## shorted parallel-plate capacitor made of (0001)-oriented WZ Al$_{0.67}$Sc$_{0.33}$N and (111)-oriented, zirconium-terminated ZrN electrodes, thickness: 8 cation planes, alloy ordering: zigzag chains of the minority cation, electrodes: B1 ZrN strained to the film, model: abrupt, single-domain, interface: the one P points away from
r2SCAN+rVV10 results
remark: not checked against measurements
area-normalised count of contacts from film nitrogen to electrode zirconium: 10.9 per nm²
minimum d(N–Zr) across the interface (film N, electrode Zr): 2.12 angstrom
average N(film)–Zr(electrode) contact distance: 2.17 angstrom
area-normalised count of contacts from film scandium to electrode zirconium: 10.9 per nm²
minimum d(Sc–Zr) across the interface (film Sc, electrode Zr): 3.23 angstrom
average Sc(film)–Zr(electrode) contact distance: 3.24 angstrom

## shorted parallel-plate capacitor made of (0001)-oriented WZ Al$_{0.75}$Sc$_{0.25}$N and (111)-oriented, nitrogen-terminated ZrN electrodes, 8 cation planes thick, ordered alloy with zigzag chains of the rarer cation, rock-salt ZrN strained to fit the film, single domain, at the interface that the polarization points away from
r2SCAN+rVV10 results
remark: not checked against measurements; an electrode reconstructed; an interface reacted; the film reconstructed here
area-normalised count of contacts from film nitrogen to electrode zirconium: 11.1 per nm²
minimum d(N–Zr) across the interface (film N, electrode Zr): 2.16 angstrom
average N(film)–Zr(electrode) contact distance: 2.18 angstrom
area-normalised count of contacts from film scandium to electrode nitrogen: 2.8 per nm²
minimum d(Sc–N) across the interface (film Sc, electrode N): 2.26 angstrom
average Sc(film)–N(electrode) contact distance: 2.26 angstrom